{"compound": "tetragonal Ba2TiSnO6", "space_group": "P4/mmm, #123", "method": "WC", "effective mass of electrons [m_e]": 0.39}
{"compound": "SrMg2Sb2O8", "space_group": "R-3", "system": "+1.5% biaxial strain in the (0001) plane", "method": "DFT (PBEsol)", "theoretical minimum direct energy gap [eV]": 1.806}
{"compound": "orthorhombic YInPb2O7", "space_group": "Imma, #74", "method": "PET-OMat-S (machine-learned potential)", "remark": "without LO-TO splitting", "highest Γ-point phonon frequency [cm-1]": 615}
{"compound": "trigonal HfZrMoS6", "space_group": "P312, #149", "method": "r2SCAN+D3(BJ)", "c-axis length [Å]": 5.807}
{"compound": "trigonal Hg2ZnSeTe2", "space_group": "P3m1, #156", "system": "at 6 GPa", "method": "DFT (PBEsol)", "remark": "doubtful: two programs disagree under PBEsol", "589 nm extinction coefficient": 1.235}
{"compound": "rhombohedral TaTi3O8", "space_group": "R-3, #148", "method": "DFT (PBEsol)", "polycrystalline transverse sound velocity [km/s]": 3.680, "Debye characteristic temperature from elastic data [K]": 575.6}
{"compound": "thiourea (CH4N2S)", "space_group": "Pnma, #62", "system": "at 6 GPa", "method": "vdW-DF", "effective mass of electrons [m_e]": 1.24}
{"compound": "tetragonal Fr2NiH4", "space_group": "I4/mmm, #139", "system": "at 3 GPa", "method": "HSE06 hybrid DFT", "change in cell volume [%]": -16.07}
{"compound": "orthorhombic Sn2MgO3", "space_group": "Pmn2_1, #31", "system": "+1% biaxial strain in the (001) plane", "method": "LAK", "E_onset (α = 10 μm⁻¹) [eV]": 2.193, "reflectivity at 589 nm [%]": 24.54, "refractive index at 589 nm": 2.911, "589 nm extinction coefficient": 0.366, "refractive index at 193 nm": 1.683, "193 nm extinction coefficient": 0.966}
{"compound": "tetragonal Co5CuAl4", "space_group": "P4/mmm, #123", "system": "at 2.5 GPa", "method": "r2SCAN+rVV10", "atomic volume [Å³/atom]": 11.1}
{"compound": "cubic Cs2LiScCl6", "space_group": "Fm-3m, #225", "method": "optPBE-vdW", "remark": "doubtful", "orientationally averaged effective hole mass (harmonic average) [m_e]": 1.562}
{"compound": "trigonal CaZrSO6", "space_group": "P312, #149", "method": "BEEF-vdW", "atomic volume [Å³/atom]": 12.5}